Within DFT (LDA), Na2PtS2 [Immm, #71] is found to have a theoretical min. direct gap of 1.337 eV.